## CsLiTe [P-6m2]
PBEsol results
remark: without LO-TO splitting
highest zone-center phonon frequency: 319 cm-1

## Ti2PtPd [Cmmm]
EAM (force field) results
volume: 16.3 Å³/atom